{"formula": "monoclinic ZrO₂ (P21/c) alloyed with Ge at 6.25% of the metal sites", "case": "Zr₃₀Ge₂O₆₄ SQS supercell, one configuration, matched to the polar phase's (001) plane at +1% biaxial strain, own lowest-energy orientation", "xc": "DFT (r2SCAN)", "remark": "not checked against measurements", "relative energy with respect to the ferroelectric Pca2_1 film [meV per formula unit]": -45.8}
{"formula": "shorted metal-ferroelectric-metal structure of Pca2_1 Hf₀.₅Zr₀.₅O₂(001) with Ti-terminated TiN(111) as top and bottom electrodes", "case": "abrupt-interface monodomain model, ordered alloy 8 cation planes thick, TiN (rock salt) epitaxially strained to the film, P vs. cubic fluorite, added O coverage of 1/6 per outermost cation at the upper interface, P toward the upper interface", "xc": "PBEsol with a finer k-mesh on r²SCAN+rVV10 geometries", "remark": "the same calculation in HSE06 missed its lab check; sensitive to spin", "conduction-band offset from the electrode Fermi level (P away from the interface) [eV]": 0.72, "conduction-band offset from the electrode Fermi level (P toward the interface) [eV]": 0.74, "Schottky barrier for holes ΦBp (P away from the contact) [eV]": 3.31, "φBp at the interface where P points from the film into the electrode [eV]": 3.29}
{"formula": "otherwise bare GaN(11-20)", "case": "reaction H2(g) + CH3* → H* + CH4(g) (exchange with a surface group; the molecule's H atom bonds to the surface group's C atom, and the rest of the molecule stays on the surface) at a surface Ga atom, neighbouring N atom carrying H, lateral cell area 1.14 nm²", "xc": "HSE06-D3(BJ)//r²SCAN+rVV10", "remark": "not checked against measurements", "ΔETS with reactants at infinite separation as reference [eV]": 1.11, "Ea,rev (from adsorbed products) [eV]": 1.18}
{"formula": "metal-ferroelectric-metal stack of (001)-oriented P4mm KNbO₃ and Pd(001) electrodes at zero bias", "case": "thickness 16 cation planes, terminated by NbO₂ at the lower and KO at the upper interface, face-centered cubic palladium strained to match the film, abrupt junctions, single domain, P spontaneously reversed to point to the top electrode", "xc": "LDA on r²SCAN+rVV10 geometries", "remark": "the same calculation in HSE06 missed its lab check; carriers spilled into the film in r2SCAN+rVV10, so barriers and fields reflect a pinned band edge, not the interface", "conduction-band offset from the electrode Fermi level (P away from the interface) [eV]": -0.15, "conduction-band offset from the electrode Fermi level (P toward the interface) [eV]": 0.28, "Schottky barrier for holes ΦBp (P away from the contact) [eV]": 1.68, "φBp at the interface where P points from the film into the electrode [eV]": 1.25}